When the reaction cyclo[C(CH(CH3)2)CH2CH2C(CH3)CHCH]* → cyclo[C(CH(CH3)2)CHCH2C(CH3)CHCH]* + H* on Ru(10-15) is calculated with harmonic transition-state theory on r²SCAN+rVV10//rev-vdW-DF2 (remark: the same calculation in rev-vdW-DF2 missed its lab check on barriers), the base-10 logarithm of the forward reaction rate constant in s⁻¹ at 200 °C is 12.2, the base-10 logarithm of the forward reaction rate constant in s⁻¹ at 300 °C is 12.3, the base-10 logarithm of the forward reaction rate constant in s⁻¹ at 400 °C is 12.4, the log10 of the reverse rate constant in s⁻¹ at 300 °C, per site at unit coverages is 6.2 and the reactive sticking coefficient at 300 °C (log10) is 0.0.
When BI3* dissociation to BI2* + I* at the (111) surface of molybdenum is calculated with harmonic transition-state theory on optB88-vdW//rev-vdW-DF2 (remark: the same calculation in rev-vdW-DF2 missed its lab check on barriers; no saddle was found on the path; a reactant or product has no intact minimum; further bonds break past the saddle), the base-10 logarithm of the forward reaction rate constant in s⁻¹ at 200 °C is 12.6, the base-10 logarithm of the forward reaction rate constant in s⁻¹ at 300 °C is 12.7, the base-10 logarithm of the forward reaction rate constant in s⁻¹ at 400 °C is 12.8 and the reactive sticking coefficient at 300 °C (log10) is 0.0.